Computed values

## Fe5Co2Ni3 (space group P2/m), -2% uniaxial strain along [010]
GGA-PBEsol results
atomic volume: 11 Å^3/atom